{"compound": "Y10Ge3Sb3", "space_group": "P-62m", "method": "r²SCAN", "net magnetic moment μ [Bohr magnetons per atom]": 0.00}
{"compound": "monoclinic Cs3Sr(AsO4)2", "space_group": "C2/m", "method": "r²SCAN", "net magnetic moment μ [Bohr magnetons per atom]": 0.07}